Crystal; Symmetry; Theory; States at the Fermi level [per eV per atom]
monoclinic CoY4Sb; P2_1/m; r2SCAN meta-GGA; 0.43